Crystal & Symmetry & Method & Plasmonic quality factor −ε_1/ε_2 at 633 nm & Reflectivity at 633 nm [%] & Visible light transmission (VLT) at 10 nm film thickness [%] \\
\hline
strontium antimonide (SrSb2) & No. 11 & r²SCAN & 0.00 & 46 & 24 \\